With r2SCAN on HSE06 geometries, we obtain for the V_O–Ti_Hf complex in ferroelectric orthorhombic HfO2 (charge +1, spin 1/2, on the O site with 4 Hf at a mean 2.18 Å, about C1 symmetry, nucleus: Ti with 6 O at 1.91 to 2.30 Å, part of the defect and with the most spin) (remark: transition-metal guests' couplings missed their lab check; much of the isotropic part may be the PAW potential's error; the electron may be partly the host's own; the orbital term is left out, and may be large; in a test radical the isotropic part was over 25% off the all-electron value) a ⁴⁷Ti isotropic hyperfine coupling constant of 1.99 MHz. Calculations on the etch step *GaF + *N + HF(g) + HF(g) → *GaF-F + *N-H + HF(g), where F is shared with Ga (HF splitting its H-F bond over GaF and N, with a second HF as the proton's relay) on GaN(0001), with three F for every four top Ga atoms (at a site where one N atom starts bonded to Ga at 1.95, Ga at 1.97, Ga at 1.98, Ga at 1.99 Å, 1.05 nm² cell) with ωB97M-V//r2SCAN+rVV10 (remark: not checked against measurements; other bonds change too; the polar slab has an unscreened field) yield an energy of the separated products relative to the separated reactants of -0.83 eV.